Calculated properties

1. KNaCd2Sb2 [P-3m1]: BEEF-vdW (remark: doubtful: it includes the strain energy of another functional's geometry) E_f -0.34 eV/atom
2. Bi1 Ru2 Sb1 [P21/c, monoclinic], (2,2) superlattice: SevenNet-0 (machine-learned potential) Voigt–Reuss–Hill shear modulus 26.79 GPa, VRH Young's modulus 74.90 GPa, isotropic Poisson ratio (VRH) 0.398, polycrystalline longitudinal sound velocity 3.765 km/s, transverse elastic wave velocity in the polycrystal 1.549 km/s, Debye temperature from elastic constants 192.9 K
3. Hf1 S1 Se2 Ta1 Te1 [Pm, monoclinic], (2,2) superlattice: r2SCAN+rVV10 E_f -1.13 eV/atom
4. HfZrAg2Sn4 [P4mm]: TPSS average DOS within approximately ±0.4 eV of the Fermi level 0.429 states/eV per atom